DFT results

wurtzite-stannite Cu2CdGeSe4, N incorporated on the Se sublattice, 2a site, fractional coordinates 0, 0.7, 0.36, growth limit where the defect forms most readily by r2SCAN with HSE06 band edges -> defect formation enthalpy with the Fermi energy at midgap 2.68 eV